DFT results

[GAM] ordered CaMg2Te2.5S0.5 (C2/m, no. 12): hole conductivity effective mass (directional harmonic mean) = 0.350 m_e, ΔE_mix vs. P-3m1 CaMg2S3 and P-3m1 CaMg2Te3 = 58.13 meV per atom
[revTPSS] MgGeS3 (R-3, no. 148): hole conductivity effective mass (directional harmonic mean) = 0.663 m_e
[DFT (PBEsol)] Mg5HgO6 (P-3m1): hole conductivity effective mass (directional harmonic mean) = 1.130 m_e
[DFT (LDA)] YAgTe2 (P2/m, no. 10): hole conductivity effective mass (directional harmonic mean) = 0.196 m_e
[r2SCAN+D3(BJ)-ATM] MgY2SiN4 (I-42m, no. 121): hole conductivity effective mass (directional harmonic mean) = 1.531 m_e
[DFT (LDA)] Mo3S3Se2Te (Cm, no. 8): hole conductivity effective mass (directional harmonic mean) = 0.947 m_e
[MVS] ordered In0.6Al0.4P (Imm2, no. 44): hole conductivity effective mass (directional harmonic mean) = 0.339 m_e
[PBEsol+D3] PSeCl (P3m1, no. 156): hole conductivity effective mass (directional harmonic mean) = 0.798 m_e, isotropic shear modulus μ (Hill approximation) = 24.02 GPa, modulus of elasticity (Hill average) = 59.68 GPa, C11 = 111.0 GPa, C12 = 28.36 GPa
[DFT (r2SCAN)] Zn5In2S8 (I-4m2, no. 119): hole conductivity effective mass (directional harmonic mean) = 0.581 m_e
[r2SCAN+D3(BJ)] Fr2AgInCl6 (Fm-3m) (remark: doubtful): hole conductivity effective mass (directional harmonic mean) = 0.718 m_e
[r2SCAN+D3(BJ)-ATM] K3Tl2InO6 (C2/m) (remark: doubtful): hole conductivity effective mass (directional harmonic mean) = 1.761 m_e
[DFT (PBEsol)] ordered SrSi0.5Ge0.5N2 (I-4, no. 82): hole conductivity effective mass (directional harmonic mean) = 1.292 m_e, isotropic shear modulus μ (Hill approximation) = 65.96 GPa, modulus of elasticity (Hill average) = 168.6 GPa, highest zone-center phonon frequency of the computed cell = 833.2 1/cm, ΔE_mix vs. I-42d SrGeN2 and I-42d SrSiN2 = 4.188 meV per atom, VRH Poisson's ratio = 0.278